crystal  theory  remark  rate per path of descending the step by a hop (25 °C) [s⁻¹]  rate per path of descending the step by a hop (100 °C) [s⁻¹]  rate per path of descending the step by a hop (250 °C) [s⁻¹]  rate per path of descending the step by a hop (400 °C) [s⁻¹]
a single Rh adatom at a B step (with a triangular microfacet) of Cu(111)  transition-state theory on RPBE with r2SCAN+rVV10's prefactor  the same calculation in r2SCAN+rVV10 missed its lab check on barriers; the adatom is metastable, as it's lower once it enters or rearranges the surface  0.031  19  28000  1.6e+06
single Ir adatom at a B-type step on Ir(111) with 50% Sb in the edge row, at every other site  transition-state theory on r2SCAN+rVV10  this method missed its lab check on barriers; the search for paths was incomplete; the adatom is metastable, as it's lower once it enters or rearranges the surface; a saddle lies slightly off the traced path; the added element's arrangement is assumed  7.9e-07  0.0038  58  12000
single Rh adatom at a B-type step on Rh(111) with 50% Zn in the edge row, at every other site  transition-state theory on RPBE with PBEsol's prefactor  the same calculation in r2SCAN+rVV10 missed its lab check on barriers; the adatom is metastable, as it's lower once it enters or rearranges the surface; the added element's arrangement is assumed  0.030  18  25000  1.4e+06
a single Cu adatom at a close-packed step of fcc Co(100)  transition-state theory on r2SCAN+rVV10 with RPBE's prefactor  this method missed its lab check on barriers  43  6400  1.9e+06  4.5e+07
single Ru adatom at a B step (with a triangular microfacet) of Ru(0001), with Mg in every third edge site  transition-state theory on r2SCAN+rVV10 with PBEsol's prefactor  this method missed its lab check on barriers; the adatom is metastable, as it's lower once it enters or rearranges the surface; the program warned about an electronic state; functionals disagree on its spin; the slab's magnetism may be an artefact; the added element's arrangement is assumed  0.0051  4.7  11000  860000